Computed values

Ti3Pt3Si2Ge (#174) by LDA → volume 14.6 Å^3/atom